{"compound": "hydroxylated monoclinic ZrO2(-111), with 4.5 bridging OH per nm²", "system": "reaction [C4H9S]* + Hf(NMe2)4 → NMe2* + [C4H9S]Hf(NMe2)3 (Hf(NMe2)4 = tetrakis(dimethylamido)hafnium) at a full inhibitor layer of butanethiol (bound by BuSH + OH* → C4H9S* + H2O; 3.0 per nm²), 1.33 nm² cell, gas at 10 Pa", "method": "transition-state theory on optB88-vdW//r2SCAN+rVV10", "remark": "not checked against measurements; no saddle was found; the products lie above the transition state; with estimated vibrations", "log10 of the reaction probability per collision (250 °C)": -8.3}
{"compound": "zinc-blende Si0.5Ge0.5", "system": "interstitial boron, an ordered alloy, charge 0, spin 1/2, about Cs symmetry, nucleus: B with 2 Si at 1.95 to 1.96 Å and 1 Ge at 1.98 Å, part of the defect, 1.98 Å from the atom with the most spin", "method": "DD-PBE0 on HSE06 geometries", "remark": "this charge is never the stable one", "quadrupole coupling eQVzz/h of ¹¹B [MHz]": 4.43, "net spin on the atom (in its Voronoi cell) [electrons]": 0.015}
{"compound": "2H-AlN", "system": "aluminum-site indium, charge 0, atom: N with 3 Al at 1.86 to 1.88 Å and 1 In at 2.09 Å, 2.1 Å from the defect", "method": "HSE06 ΔSCF on r2SCAN geometries", "remark": "such values missed their lab check", "core-level N 1s binding-energy shift (relative to the perfect crystal) [eV]": -0.13}
{"compound": "F interstitial in an amorphous In-Ga mixed oxide (In:Ga = 1:2 by moles of metal)", "system": "site occupied as fluoride at defect charge -1, F lying 1.99 Å from one Ga and 2.17 and 2.26 Å from two In cations, electron chemical potential at the CBM, ½F2 reference state", "method": "HISS", "remark": "a learned potential made the glass; not checked against measurements; one site in one model", "formation energy (charge -1) [eV]": -3.61}